With r²SCAN+U, we obtain for Ca2Co3O8 (space group R-3m) a bulk modulus of 145 GPa.